## rhombohedral As2S2Te (R3m, No. 160)
LAK results
remark: doubtful
harmonic mean of the directional hole effective masses: 0.423 m_e

## monoclinic Tl2PdHgCl6 (C2/m, No. 12)
PBEsol results
remark: doubtful
harmonic mean of the directional hole effective masses: 1.352 m_e

## rhombohedral BaAl2PbO6 (R-3, No. 148)
r²SCAN+rVV10 results
harmonic mean of the directional hole effective masses: 1.571 m_e

## monoclinic Ag2MgSiO4 (C2/m, No. 12)
PBEsol results
remark: doubtful
harmonic mean of the directional hole effective masses: 0.938 m_e